Calculated properties

crystal & system & functional & remark & result \\
\hline
CaTiO$_3$ (perovskite, 8 f.u. cell, 1 In in place of Ti, 1 F in place of O) & lowest-energy configuration found, zero stress, space group P1, pseudocubic axes a ≤ b ≤ c, single-domain response at 0 K and constant strain & DFT (PBEsol) & the same calculation in r2SCAN+rVV10 missed its lab check; functionals disagree on how polar it is; seems to include a switch that may be irreversible; the cell is polar, so this may be a frozen ferroelectric's response; r2SCAN+rVV10 overestimates undoped CaTiO3's permittivity & permittivity between fields of ±1 MV/cm (along b) 172; polarization induced by 1 MV/cm (along b, in the stiffer sense) 7.79 μC/cm²; energy density stored at 1 MV/cm (along b, in the stiffer sense) 3.31 J/cm³; polarization induced by 1 MV/cm (along b, in the softer sense) 22.48 μC/cm²; energy density stored at 1 MV/cm (along b, in the softer sense) 6.95 J/cm³ \\
the aqueous cleavage of the Si-Sb bond of Si(OH)3-SbH2 (a cluster model of antimony-doped silicon) by water & 3 further explicit waters, in pure water, associative path & LC-ωPBE-D3(BJ)/SMD//B3LYP-D4 & this method missed its lab check & Gibbs energy of the reactant complex relative to the separated reactants (25 °C) 11.2 kJ/mol; Gibbs energy of the first transition state relative to the separated reactants (Si-O forms, 25 °C) 60.3 kJ/mol; Gibbs energy of the first intermediate relative to the separated reactants (adduct, 25 °C) 57.1 kJ/mol; Gibbs energy of the second transition state relative to the separated reactants (Si-Sb breaks and H transfer, 25 °C) 68.5 kJ/mol; Gibbs energy of the second intermediate relative to the separated reactants (with the bond broken and a new group on the center, 25 °C) 36.4 kJ/mol; Gibbs energy of the third transition state relative to the separated reactants (H transfer, 25 °C) 36.7 kJ/mol \\
gaseous As(NH2)3 & name: triaminoarsine & binary-encounter-Bethe (BEB) theory on G0W0 levels//ωB97X-D3(BJ) & this method missed its lab check & peak total electron-impact ionization cross section 12.6 Å² \\
Hf(C$_2$H$_4$NO$_2$)(OH)(H$_2$O)$_4$²⁺ (aq) & pentagonal bipyramidal, singlet, ligand bound by 1 O on N and 1 carbonyl O, protonated at amide N; ligand, in any protonation state: acetohydroxamate & B3LYP-D4/C-PCM with 12 explicit outer waters & - & mean bond length from Hf to the ligand's O on N 2.173 Å; mean bond length from Hf to the ligand's carbonyl O 2.221 Å; mean bond length from Hf to hydroxide 1.945 Å; mean bond length from Hf to water 2.222 Å; number of hydrogen bonds donated to the outer waters 8; number of hydrogen bonds accepted from the outer waters 3 \\